Calculated properties

r²SCAN run on WC (space group P-6m2), P migration by the interstitial mechanism, at rest P takes a site of C and pushes that atom out, at the highest saddle for diffusion in three dimensions, P next to 2 C and 3 W, host W displaced off the lattice sites finished: smallest ħω of the three localized P modes in a rigid host lattice = 42 meV, intermediate ħω of the three localized P modes in a rigid host lattice = 60 meV, highest vibrational mode energy ħω of P (host atoms fixed) = 96 meV
r²SCAN run on IrSi (space group Pnma), interstitial P, another low site, P takes a site of Si and pushes that atom out, P next to 6 Ir and 2 Si, host Si displaced off the lattice sites, 0.06 Å from the nearest ideal Si site finished: smallest ħω of the three localized P modes in a rigid host lattice = 36 meV, intermediate ħω of the three localized P modes in a rigid host lattice = 44 meV, highest vibrational mode energy ħω of P (host atoms fixed) = 46 meV
r²SCAN run on Ni3Si (space group Pm-3m), P trapped at a vacancy of Si, P next to 12 Ni finished: smallest ħω of the three localized P modes in a rigid host lattice = 24 meV, intermediate ħω of the three localized P modes in a rigid host lattice = 24 meV, highest vibrational mode energy ħω of P (host atoms fixed) = 24 meV
r²SCAN run on hexagonal Si2 Ta1 (space group P6₂22), P interstitial, most stable site, P next to 4 Si and 4 Ta finished: smallest ħω of the three localized P modes in a rigid host lattice = 42 meV, intermediate ħω of the three localized P modes in a rigid host lattice = 47 meV, highest vibrational mode energy ħω of P (host atoms fixed) = 49 meV